First-principles data

- α-cristobalite SiO$_{2}$(101) with a single-silanol density of 4.9 nm⁻², band of the bend of OH bonded to Si (the higher in wavenumber of 2 such; one mode per cell) at the reacting site after the step Zn-O-H* + Hf(NMe2)4 → Zn-O-Hf(NMe2)3* + HNMe2 (earlier: ZnMe2 binds at O-H and loses Me as CH4, then H2O replaces the grafted group's Me with OH, releasing CH4), 1.6 nm² cell: rev-vdW-DF2 (remark: not checked against measurements; the product may have lower forms) infrared band strength per cell for out-of-plane polarisation 20 km/mol
- Ti(CH$_{3}$)Cl$_{2}$* → TiCl$_{2}$* + CH$_{3}$* on Si/Ti-terminated Ti$_{5}$Si$_{3}$(0001): optB88-vdW//rev-vdW-DF2 (remark: the same calculation in rev-vdW-DF2 missed its lab check; the program warned about an electronic state) intrinsic activation energy of the surface step, from the adsorbed reactant 0.63 eV
- RhO$_{2}$(ads) → RhO(ads) + O(ads) on the Rh(100) surface: harmonic transition-state theory on r²SCAN+rVV10//rev-vdW-DF2 (remark: the same calculation in rev-vdW-DF2 missed its lab check on barriers) log10 k$_{fwd}$ (s⁻¹) at 200 °C 7.8, log10 k$_{fwd}$ (s⁻¹) at 300 °C 8.8, log10 k$_{fwd}$ (s⁻¹) at 400 °C 9.5, log10 of the reverse rate constant in s⁻¹ at 300 °C, per site at unit coverages 9.1
- single Mn_ad on TiN(111) + 1 ML O (adlayer at the next N lattice positions): transition-state theory on RPBE with r²SCAN+rVV10's prefactor (remark: the same calculation in r2SCAN+rVV10 missed its lab check on barriers; an idealized termination) surface-diffusion hop rate per path, lowest-barrier direction, 25 °C 1.3e+06 s⁻¹, surface-diffusion hop rate per path, lowest-barrier direction, 100 °C 3e+07 s⁻¹, surface-diffusion hop rate per path, lowest-barrier direction, 250 °C 1.1e+09 s⁻¹, surface-diffusion hop rate per path, lowest-barrier direction, 400 °C 8e+09 s⁻¹